First-principles data

| compound | symmetry | case | method | remark | result |
|---|---|---|---|---|---|
| AlGaAsSb(010) slab | Cm, No. 8 | 13.3 Å thick | HSE | - | D(E) averaged from about 0.2 eV below to about 0.2 eV above E<sub>F</sub> 0.276 states/eV per atom |
| intermetallic HfTiMnRh(110) slab | P4mm, No. 99 | 8.7 Å thick | r2SCAN+rVV10 | doubtful | D(E) averaged from about 0.2 eV below to about 0.2 eV above E<sub>F</sub> 0.574 states/eV per atom; spin polarization near the Fermi level -31.40 %; largest atomic spin magnetic moment 3.450 μB |
| intermetallic ScAg<sub>3</sub>Zn<sub>2</sub>(10-10) slab | P6<sub>3</sub>/mmc, No. 194 | 11.6 Å thick | HSE | - | D(E) averaged from about 0.2 eV below to about 0.2 eV above E<sub>F</sub> 0.388 states/eV per atom |
| La<sub>6</sub>In<sub>2</sub>Sb (lanthanum indium antimonide) | P-62m, No. 189 | (10-10) surface, 22.6 Å thick | LDA | - | D(E) averaged from about 0.2 eV below to about 0.2 eV above E<sub>F</sub> 1.459 states/eV per atom |
| intermetallic Zr<sub>5</sub>Ni<sub>2</sub>(001) slab | C2/c, No. 15 | 9.3 Å thick | HSE | - | D(E) averaged from about 0.2 eV below to about 0.2 eV above E<sub>F</sub> 0.773 states/eV per atom |
| intermetallic LaYAgCu | - | film with its surfaces parallel to the (110) planes, t ≈ 8 Å, outermost Ag atoms replaced with Au | r²SCAN | - | D(E) averaged from about 0.2 eV below to about 0.2 eV above E<sub>F</sub> 0.826 states/eV per atom |
| intermetallic Ti<sub>2</sub>TaCu<sub>6</sub>(10-10) slab | P6/mmm, No. 191 | 12.6 Å thick | GGA-PBEsol | - | D(E) averaged from about 0.2 eV below to about 0.2 eV above E<sub>F</sub> 0.923 states/eV per atom |
| intermetallic La<sub>2</sub>CrAl<sub>3</sub>(10-10) slab | P6<sub>3</sub>/mmc, No. 194 | 4.9 Å thick | r²SCAN | - | D(E) averaged from about 0.2 eV below to about 0.2 eV above E<sub>F</sub> 0.706 states/eV per atom; spin polarization near the Fermi level 7.35 %; largest atomic spin magnetic moment 3.717 μB |
| TaRhP (tantalum rhodium phosphide) | Pnma, No. 62 | (010) surface, 7.5 Å thick | r²SCAN | - | D(E) averaged from about 0.2 eV below to about 0.2 eV above E<sub>F</sub> 0.634 states/eV per atom |
| NiZnAs (nickel zinc arsenide) | P4/nmm, No. 129 | (001) surface, 16.6 Å thick | HSE | - | D(E) averaged from about 0.2 eV below to about 0.2 eV above E<sub>F</sub> 0.377 states/eV per atom |
| Ca5Mg4Y | P4/mmm | - | LDA | - | D(E) averaged from about 0.2 eV below to about 0.2 eV above E<sub>F</sub> 1.184 states/eV per atom |
| intermetallic Pd<sub>4</sub>Au<sub>3</sub>Al(100) slab | I4/mmm, No. 139 | 6.1 Å thick | GGA-PBEsol | - | D(E) averaged from about 0.2 eV below to about 0.2 eV above E<sub>F</sub> 0.481 states/eV per atom |
| intermetallic Zr<sub>4</sub>CoPt(101) slab | P4/mcc, No. 124 | 8.3 Å thick | GGA-PBEsol | - | D(E) averaged from about 0.2 eV below to about 0.2 eV above E<sub>F</sub> 1.145 states/eV per atom |
| Cs<sub>2</sub>TaI<sub>6</sub> (cesium tantalum iodide) | Fm-3m, No. 225 | (111) surface, 13.1 Å thick | optPBE-vdW | - | D(E) averaged from about 0.2 eV below to about 0.2 eV above E<sub>F</sub> 1.168 states/eV per atom |
| MgYGe | I4/mmm | (001) surface, 22.7 Å film | WC | - | D(E) averaged from about 0.2 eV below to about 0.2 eV above E<sub>F</sub> 0.293 states/eV per atom |
| intermetallic Mg<sub>4</sub>In<sub>3</sub>Ga<sub>2</sub>(100) slab | C2/m, No. 12 | 9.2 Å thick | HSE | doubtful | D(E) averaged from about 0.2 eV below to about 0.2 eV above E<sub>F</sub> 0.420 states/eV per atom |